Calculated properties

Formula & Space group & Theory & V/N [Å³ per atom] \\
\hline
C13H9N5Cl2 & P-1 & r2SCAN+D4 & 11 \\
Cd2GeP4Si & I-4 & r2SCAN+rVV10 & 22 \\